The reaction O-H* + HfCl4 → O-HfCl3* + HCl at a full inhibitor layer of CF3COOH (bound by CF3COOH + OH* → C2O2F3* + H2O; 3.4 per nm²), less one molecule per cell, on OH-terminated amorphous SiO2 (4.1 OH nm⁻²) (1.45 nm² slab cell, gas phase at 10 Pa) was studied in transition-state theory on optB88-vdW//r2SCAN+rVV10 (remark: not checked against measurements; one patch of a glass that a learned potential made; the slab has a lower form; with estimated vibrations), where its Arrhenius activation energy of the reaction from the adsorbed state (250 °C) equals 0.47 eV, its log10 of the rate constant of the reaction from the adsorbed state in s⁻¹ (250 °C) equals 8.6, its log10 of the reverse rate constant in s⁻¹ (250 °C) equals 12.0 and its log10 of the reaction probability per collision (250 °C) equals -0.7.